We ran LDA (VWN) on V3Co (Pm-3n, No. 223) (remark: doubtful: the average over energy may be far from the value at the Fermi level itself, and can even change the other way) and found that its average DOS within approximately ±0.2 eV of the Fermi level is 0.812 states/eV per atom.
We ran HSE12 on Fe6InSb (P4/mmm, No. 123) ((001)-plane biaxial strain: +2.4%) and found that its average DOS within approximately ±0.2 eV of the Fermi level is 0.401 states/eV per atom, its spin polarization ratio near the Fermi energy is -58.40 % and its highest spin moment of any atom is 3.284 μ_B.